According to r2SCAN+rVV10, Al on the Pt site (AlPt) in vacancy-ordered double perovskite Cs<sub>2</sub>I<sub>6</sub>Pt (on 1 of 4 sublattice sites) (remark: doubtful) has a net spin moment of the cell of 0.498 μB and a largest spin moment on one atom of 0.032 μB.
At the DFT (PBE) level, a neutral Ga vacancy in GaAl2Sb3 in P3m1 (24-atom cell, from the pure elements) (remark: doubtful: it includes the strain energy of another functional's geometry) shows a formation energy of 1.83 eV.